Compound	Symmetry	Theory	Remark	Result
Ca₃Zn₂P₄	C2/m, monoclinic	DFT (r2SCAN)	without scattering by electrons	lattice thermal conductivity along the a axis at 300 K from the Boltzmann transport equation with r2SCAN 3.38 W/(m K); BTE-calculated b-direction phonon thermal conductivity κph at 300 K in r2SCAN 4.78 W/(m K); κph ∥ c (300 K, BTE, r2SCAN) 3.18 W/(m K); isotopically pure average lattice thermal conductivity at 300 K (r2SCAN, BTE) 3.91 W/(m K); κL along the highest-κ direction at 300 K (r2SCAN, BTE) 4.78 W/(m K)
ZnBeTe₂	P-4m2, tetragonal	DFT (r2SCAN)	-	lattice thermal conductivity along the a axis at 300 K from the Boltzmann transport equation with r2SCAN 21.27 W/(m K); BTE-calculated b-direction phonon thermal conductivity κph at 300 K in r2SCAN 21.27 W/(m K); κph ∥ c (300 K, BTE, r2SCAN) 17.66 W/(m K); phonon mean free path at 50% cumulative lattice thermal conductivity at 300 K (BTE, r2SCAN) 109.0 nm; isotopically pure average lattice thermal conductivity at 300 K (r2SCAN, BTE) 22.00 W/(m K); four-phonon contribution to the total scattering rate of heat-carrying phonons at 300 K (BTE, r2SCAN) 11.1 %
BaPtTeO₆	P312, trigonal	DFT (r2SCAN)	-	lattice thermal conductivity along the a axis at 300 K from the Boltzmann transport equation with r2SCAN 10.46 W/(m K); BTE-calculated b-direction phonon thermal conductivity κph at 300 K in r2SCAN 10.46 W/(m K); κph ∥ c (300 K, BTE, r2SCAN) 4.18 W/(m K); phonon mean free path at 50% cumulative lattice thermal conductivity at 300 K (BTE, r2SCAN) 28.6 nm; isotopically pure average lattice thermal conductivity at 300 K (r2SCAN, BTE) 8.46 W/(m K); four-phonon contribution to the total scattering rate of heat-carrying phonons at 300 K (BTE, r2SCAN) 5.3 %
γ-Sr₂GeSe₄	-	r²SCAN+rVV10	-	lattice thermal conductivity along the a axis at 300 K from the Boltzmann transport equation with r2SCAN 0.60 W/(m K); BTE-calculated b-direction phonon thermal conductivity κph at 300 K in r2SCAN 0.59 W/(m K); κph ∥ c (300 K, BTE, r2SCAN) 0.64 W/(m K); phonon mean free path at 50% cumulative lattice thermal conductivity at 300 K (BTE, r2SCAN) 5.9 nm; isotopically pure average lattice thermal conductivity at 300 K (r2SCAN, BTE) 0.63 W/(m K); four-phonon contribution to the total scattering rate of heat-carrying phonons at 300 K (BTE, r2SCAN) 18.0 %